First-principles data

Compound & Space group & System & Theory & Remark & E_f [eV] \\
\hline
In4Ga & P4/nbm & neutral In vacancy, In-rich & DFT (r2SCAN) & - & 0.39 \\
monoclinic Ti3SnO7 & P2_1/m, #11 & neutral O vacancy (VO), Wyckoff 2e, x = 0.34, y = 0.25, z = 0.45, oxygen-rich growth conditions & DFT (r2SCAN) & Another defect let the crystal relax to a form that is 3 meV per atom lower, so the crystal is unstable at 0 K & 4.54 \\
Sr4In2N & I41/amd & neutral In vacancy, In-rich & DFT (r2SCAN) & - & 1.91 \\
orthorhombic Cd2GeP4 & Pnma, #62 & neutral P vacancy (VP), P-rich growth conditions, 4c site at fractional coordinates (0.1, 0.25, 0.96) & DFT (r2SCAN) & - & 1.87 \\